Simulation summary

Within r²SCAN+rVV10, MnNb7Se14 (P-6) is found to have an E(lowest collinear) − E(spin spiral) of 0.0 meV per magnetic atom, a twist rate of the spin spiral of 0 ° per nm and a deviation from collinearity of the nearest mutually rotated spins in the spin spiral of 0.00 °. Within r²SCAN+U, Fe2MoO6 (P63/mmc) is found to have an E(lowest collinear) − E(spin spiral) of 10.0 meV per magnetic atom, a twist rate of the spin spiral of 362 ° per nm, a spin-spiral period of 10 Å and a deviation from collinearity of the nearest mutually rotated spins in the spin spiral of 61 °. Within r²SCAN+rVV10, MnGaAlS$_{4}$ (P3m1, #156) is found to have an E(lowest collinear) − E(spin spiral) of 0.2 meV per magnetic atom. MgNiO$_{2}$ (R-3m, #166) was studied in r²SCAN+U, where its E(lowest collinear) − E(spin spiral) equals 0.0 meV per magnetic atom, its twist rate of the spin spiral equals 0 ° per nm, its deviation from collinearity of the nearest mutually rotated spins in the spin spiral equals 0.00 ° and its fraction of the spin-twist energy cost canceled by competing exchange interactions equals 35 %. FeZnGa (P-3m1, #164) was studied in r2SCAN, where its E(lowest collinear) − E(spin spiral) equals 0.0 meV per magnetic atom, its twist rate of the spin spiral equals 0 ° per nm and its deviation from collinearity of the nearest mutually rotated spins in the spin spiral equals 0.00 °. Mn$_{3}$Co$_{4}$Al (Im-3m, #229) was studied in r2SCAN, where its E(lowest collinear) − E(spin spiral) equals 0.0 meV per magnetic atom, its twist rate of the spin spiral equals 0 ° per nm, its deviation from collinearity of the nearest mutually rotated spins in the spin spiral equals 0.00 ° and its fraction of the spin-twist energy cost canceled by competing exchange interactions equals 0.00 %. Within r²SCAN+U, CuSiO$_{3}$ (Pmma, #51) is found to have an E(lowest collinear) − E(spin spiral) of 0.3 meV per magnetic atom. Within r²SCAN+U, Ba$_{4}$Mo$_{2}$TcO$_{12}$ (P6$_{3}$mc, #186) is found to have an E(lowest collinear) − E(spin spiral) of 5.4 meV per magnetic atom, a spin-spiral period of 9 Å, a deviation from collinearity of the nearest mutually rotated spins in the spin spiral of 60 ° and a twist rate of the spin spiral of 418 ° per nm. CuFeGaGeO$_{6}$ (Cm, #8) was studied in r²SCAN+U+rVV10, where its E(lowest collinear) − E(spin spiral) equals 5.0 meV per magnetic atom, its twist rate of the spin spiral equals 453 ° per nm, its spin-spiral period equals 8 Å and its deviation from collinearity of the nearest mutually rotated spins in the spin spiral equals 44 °. Within r²SCAN+U, Fe$_{3}$VO$_{7}$ (R3m, #160) is found to have an E(lowest collinear) − E(spin spiral) of 0.0 meV per magnetic atom, a twist rate of the spin spiral of 0 ° per nm and a deviation from collinearity of the nearest mutually rotated spins in the spin spiral of 0.00 °. Within r²SCAN+U, Mn$_{5}$SiO$_{12}$ (Cmmm, #65) is found to have an E(lowest collinear) − E(spin spiral) of 1.5 meV per magnetic atom, a twist rate of the spin spiral of 259 ° per nm, a spin-spiral period of 14 Å and a deviation from collinearity of the nearest mutually rotated spins in the spin spiral of 74 °. Within r²SCAN+U, cubic double perovskite Sr$_{2}$NiIrO$_{6}$ is found to have an E(lowest collinear) − E(spin spiral) of 1.7 meV per magnetic atom, a twist rate of the spin spiral of 239 ° per nm, a spin-spiral period of 15 Å and a deviation from collinearity of the nearest mutually rotated spins in the spin spiral of 54 °. Within r²SCAN+U, rhombohedral FeF3 (R-3c) is found to have an E(lowest collinear) − E(spin spiral) of 0.0 meV per magnetic atom, a fraction of the spin-twist energy cost canceled by competing exchange interactions of 10 %, a deviation from collinearity of the nearest mutually rotated spins in the spin spiral of 0.00 ° and a twist rate of the spin spiral of 0 ° per nm. Fe$_{6}$In$_{7}$GaO$_{21}$ (P6$_{3}$/m, #176) was studied in r²SCAN+U, where its E(lowest collinear) − E(spin spiral) equals 4.3 meV per magnetic atom, its twist rate of the spin spiral equals 272 ° per nm, its spin-spiral period equals 13 Å and its deviation from collinearity of the nearest mutually rotated spins in the spin spiral equals 89 °. Within r²SCAN+U, Na2CuO2 (Cmc21) is found to have an E(lowest collinear) − E(spin spiral) of 0.7 meV per magnetic atom, a twist rate of the spin spiral of 259 ° per nm, a spin-spiral period of 14 Å and a deviation from collinearity of the nearest mutually rotated spins in the spin spiral of 75 °. Within r2SCAN, MoMn$_{4}$Fe$_{3}$ (R-3m, #166) is found to have an E(lowest collinear) − E(spin spiral) of 10.0 meV per magnetic atom, a twist rate of the spin spiral of 369 ° per nm, a spin-spiral period of 10 Å and a deviation from collinearity of the nearest mutually rotated spins in the spin spiral of 71 °. Within r²SCAN+rVV10, HgReCl6 (P3112) is found to have an E(lowest collinear) − E(spin spiral) of 4.5 meV per magnetic atom, a spin-spiral period of 10 Å and a twist rate of the spin spiral of 369 ° per nm. KBa$_{3}$Ir$_{2}$NbO$_{12}$ (R3m, #160) was studied in r2SCAN, where its E(lowest collinear) − E(spin spiral) equals 2.3 meV per magnetic atom, its twist rate of the spin spiral equals 232 ° per nm, its spin-spiral period equals 16 Å and its deviation from collinearity of the nearest mutually rotated spins in the spin spiral equals 66 °. Within r²SCAN+U, ZnFeO2 (Cm) is found to have an E(lowest collinear) − E(spin spiral) of 0.0 meV per magnetic atom, a twist rate of the spin spiral of 0 ° per nm, a deviation from collinearity of the nearest mutually rotated spins in the spin spiral of 0.00 ° and a fraction of the spin-twist energy cost canceled by competing exchange interactions of 80 %. Within r²SCAN+rVV10, ZnMn3Te4 (I-42m) is found to have an E(lowest collinear) − E(spin spiral) of 0.0 meV per magnetic atom, a twist rate of the spin spiral of 0 ° per nm and a deviation from collinearity of the nearest mutually rotated spins in the spin spiral of 0.00 °. Within r2SCAN, NdMn$_{2}$Si$_{2}$ (I4/mmm, #139) is found to have an E(lowest collinear) − E(spin spiral) of 0.0 meV per magnetic atom, a twist rate of the spin spiral of 0 ° per nm and a deviation from collinearity of the nearest mutually rotated spins in the spin spiral of 0.00 °. mullite-type Bi$_{2}$Fe$_{4}$O$_{9}$ was studied in r²SCAN+U, where its E(lowest collinear) − E(spin spiral) equals 0.0 meV per magnetic atom, its deviation from collinearity of the nearest mutually rotated spins in the spin spiral equals 0.00 ° and its twist rate of the spin spiral equals 0 ° per nm. Within r2SCAN, Fe$_{5}$Co$_{3}$ (Im-3m, #229) is found to have an E(lowest collinear) − E(spin spiral) of 0.0 meV per magnetic atom, a fraction of the spin-twist energy cost canceled by competing exchange interactions of 10 %, a deviation from collinearity of the nearest mutually rotated spins in the spin spiral of 0.00 ° and a twist rate of the spin spiral of 0 ° per nm.